Simulation summary

Cd2Pb2SeTe3 (Amm2) by MACE-MPA-0 (machine-learned potential) -> mean atomic volume 41.0 Å3/atom
Li<sub>3</sub>Ga (Fm-3m) by PET-OMat-S (machine-learned potential) -> mean atomic volume 16.0 Å3/atom
Zr<sub>9</sub>Pd<sub>11</sub> (I4/m), at 4 GPa by PET-OMat-S (machine-learned potential) -> mean atomic volume 18.1 Å3/atom
Au<sub>3</sub>Sn<sub>4</sub> (C2/m) by r2SCAN -> mean atomic volume 24.0 Å3/atom